First-principles data

formula, symmetry, system, functional, result
SnCd3Se4, "I-42m, no. 121", under uniaxial strain of -2% in the [100] direction, HSE, calculated minimum direct band gap 2.144 eV; E_strain 0.700 meV/atom; tension-positive uniaxial stress -0.350 GPa
C5P4, "R3c, no. 161", 1.5 GPa, LDA, calculated minimum direct band gap 2.176 eV